DFT results

According to DFT-LDA, ordered SrIrSi2.5Ge0.5 in Amm2 (remark: doubtful: it includes the strain energy of another functional's geometry) has a formation energy of -0.71 eV per atom.

According to WC, HfGe2SiO8 in Immm (remark: doubtful: it includes the strain energy of another functional's geometry) has a formation energy of -2.32 eV per atom.

According to SG4, a 2D sheet of Hf3S4Te2 in C2/m (number of layers: 1) (remark: doubtful: it includes the strain energy of another functional's geometry) has a formation energy of -1.28 eV per atom.

At the GGA-PBEsol level, K2BC3N3 in Fdd2 shows a formation energy of -0.20 eV per atom.

At the MACE-MPA-0 (machine-learned potential) level, YTiO3 in R3c shows a formation energy of -3.31 eV per atom.

According to rVV10, ZrSnS2Se2 in Pmn21 has a formation energy of -0.91 eV per atom.

At the HSE level, CuPt2NiAl4 in Pmmm shows a formation energy of -0.80 eV per atom.

According to SevenNet-l3i5 (machine-learned potential), Mg4Pt4Zn3In in P-43m has a formation energy of -0.54 eV per atom.

According to AM05, RbLiSnCl6 in P312 has a formation energy of -1.45 eV per atom.

According to TM, Y7Pd2S2 in Imm2 (remark: doubtful: it includes the strain energy of another functional's geometry) has a formation energy of -1.03 eV per atom.

According to LAK, Hf5ZrAlAs2 in Amm2 (remark: doubtful: it includes the strain energy of another functional's geometry) has a formation energy of -0.62 eV per atom.

At the PET-MAD-S 1.6 (machine-learned potential) level, ordered LuPt5As0.5P0.5 in I4/mmm shows a formation energy of -0.82 eV per atom.

At the r²SCAN level, Sr4CuNi3Ge2Si2 in Fmm2 shows a formation energy of -0.47 eV per atom.

According to HSE, Sc6GaN7 in I4/mmm has a formation energy of -1.79 eV per atom.

At the DFT-LDA level, Cs4IrO4 in C2/m (remark: doubtful: it includes the strain energy of another functional's geometry) shows a formation energy of -1.60 eV per atom.

According to vdW-DF-cx, YAlNb2O8 in C2 has a formation energy of -3.13 eV per atom.